Calculated properties

| Formula | System | Functional | d(Fe–N_amine) [angstrom] | Fe–O(hydroxo) bond length [angstrom] | Minimum Fe–O(H2O) bond distance [angstrom] | Longest Fe–water bond distance [angstrom] |
|---|---|---|---|---|---|---|
| aqueous [Fe(C2H8N2)(OH)(H2O)3]²⁺ ion | octahedral, sextet, ligand bound by 2 amine N; ligand, in any protonation state: ethylenediamine | B3LYP-D4/C-PCM with no outer waters | 2.151 | 1.841 | 2.115 | 2.187 |